1. ordered Si<sub>0.5</sub>Ge<sub>0.5</sub> [P2<sub>1</sub>/m], (001) in-plane biaxial strain of +2.4%: DFT-PBE lowest optical phonon at the zone centre (negative if imaginary) 81.99 cm⁻¹
2. AlBNAs [P-6m2]: DFT (LDA) hole mass (harmonic mean over directions) 0.210 m_e, shear modulus (Hill average) 47.79 GPa, Young's modulus (Hill average) 119.5 GPa, elastic constant C11 406.3 GPa, elastic constant C12 139.3 GPa
3. LiSbO<sub>2</sub> [P4mm]: DFT (LDA) calculated smallest direct gap 1.748 eV
4. CaSr<sub>2</sub>O<sub>3</sub> [P-3m1], (0001) in-plane biaxial strain of +1.2%: HSEsol calculated band gap 4.7 eV
5. FeScBi<sub>2</sub>O<sub>6</sub> [Cm]: MACE-MPA-0 (machine-learned potential) volume 15 Å³ per atom
6. AlIn<sub>5</sub>N<sub>6</sub> [P31m]: r²SCAN+D3(BJ)-ATM volume 14 Å³ per atom
7. 6H-ZnS, (0001)-plane biaxial strain: -4.5%, cell clamped out of plane: DFT-PBE hole mass (harmonic mean over directions) 0.441 m_e, energy relative to the unstrained cell 50.28 meV/atom, mean in-plane stress, positive in tension -9.304 GPa; vs expt.: unstrained ZnS (phase not stated): hole mass = 0.58 m_e
8. wurtzite GaN [P63mc], +2.4% biaxial strain in the (11-20) plane: DFT-PBE (remark: doubtful) static dielectric constant 12; vs expt.: unstrained GaN (wurtzite, P63mc): static permittivity = 8.9